Calculated properties

formula, system, theory, remark, EA [eV]
Sb6STe8, "2D sheet, +1.6% biaxial strain in its plane", TPSS, -, 4.52
Mo2SSe3, sheet, HSE06@PBE, doubtful, 3.28